Within HSE06, a neutral Al monovacancy (site 6 of 6) in trigonal Al₆PAs₃Sb₂ [P3m1, trigonal] (periodic cell with 48 atoms) is found to have a calculated max. energy gap near EF of 0.466 eV and a calculated ε(lowest unoccupied) − ε(highest occupied) of 0.000 eV. The (0 1 0) facet of triclinic In₂Al₂AsSb₃ [P1, triclinic] (d_slab = 11.0 Å) was studied in HSE12s, where its calculated direct band gap equals 1.407 eV. Within r²SCAN, the (1 1 0) facet of tetragonal V₅CoPt₄ intermetallic [P4/mmm, tetragonal] (d_slab = 3.8 Å) is found to have an avg. NN distance rNN of 2.458 Å, a vertical distance between the film's topmost and bottommost nuclei of 1.847 Å and a shortest interatomic distance d_min of 2.281 Å. rhombohedral CaFe₂BiO₆ (calcium iron bismuth oxide) [R3, rhombohedral] was studied in PBEsol (remark: doubtful), where its spin polarization near EF equals -55.04 %.